Within DFT (r2SCAN), Ga6In5Sn (#12) is found to have a shortest Ga–Sn bond length of 2.99 Å and a shortest In–Ga bond length of 2.99 Å.

CuRhVS4 (Imma) was studied in DFT (r2SCAN), where its shortest Cu–S bond length equals 2.24 Å, its shortest Rh–S bond length equals 2.38 Å and its shortest V–S bond length equals 2.39 Å.

F6InSn (#225) was studied in DFT (r2SCAN), where its shortest Sn–F bond length equals 2.09 Å and its shortest In–F bond length equals 2.11 Å.

Within DFT (r2SCAN), CuNi2Te4 (#227) is found to have a shortest Cu–Te bond length of 2.54 Å and a shortest Ni–Te bond length of 2.59 Å.

C9H19Cl2N3O5Pt (#2) was studied in r2SCAN+rVV10, where its shortest Pt–Cl bond length equals 2.32 Å.

F6PbRb2Zn (#225) was studied in DFT (r2SCAN), where its shortest Zn–F bond length equals 2.03 Å, its shortest Pb–F bond length equals 2.40 Å and its shortest Rb–F bond length equals 3.14 Å.

Within DFT (r2SCAN), CuGe2Nd2O8 (#8) is found to have a shortest Ge–O bond length of 1.75 Å, a shortest Cu–O bond length of 1.87 Å and a shortest Nd–O bond length of 2.33 Å.

Na4S4V (#121) was studied in r2SCAN+rVV10, where its shortest V–S bond length equals 2.23 Å and its shortest Na–S bond length equals 2.69 Å.

C4H2Ag2O4 (#14) was studied in r2SCAN+rVV10, where its shortest H–C bond length equals 1.09 Å, its shortest C–O bond length equals 1.26 Å, its shortest Ag–O bond length equals 2.19 Å and its shortest Ag–C bond length equals 2.32 Å.

AuIn2Ti3 (#123) was studied in DFT (r2SCAN), where its shortest Ti–Au bond length equals 2.84 Å, its d_NN(In–In) equals 2.97 Å and its d_NN(Ti–Ti) equals 2.97 Å.

Within r2SCAN+U+rVV10, BaBr4Fe (#98) is found to have a shortest Fe–Br bond length of 2.45 Å and a shortest Ba–Br bond length of 3.25 Å.

Al3Fe2Si3 (#14) was studied in DFT (r2SCAN), where its shortest Fe–Si bond length equals 2.24 Å, its shortest Fe–Al bond length equals 2.39 Å and its shortest Al–Si bond length equals 2.47 Å.

CuF8Li5 (#166) was studied in DFT (r2SCAN), where its shortest Li–F bond length equals 1.81 Å and its shortest Cu–F bond length equals 1.89 Å.

Within DFT (r2SCAN), FePt2Rh (#139) is found to have a shortest Fe–Rh bond length of 2.72 Å and a d_NN(Pt–Pt) of 2.72 Å.

CrCu2F9Tl3 (#12) was studied in r2SCAN+U, where its shortest Cr–F bond length equals 1.91 Å, its shortest Cu–F bond length equals 1.99 Å and its shortest Tl–F bond length equals 2.74 Å.

Bi2O6SrTi (#146) was studied in DFT (r2SCAN), where its shortest Ti–O bond length equals 1.89 Å, its shortest Bi–O bond length equals 2.20 Å and its shortest Sr–O bond length equals 2.39 Å.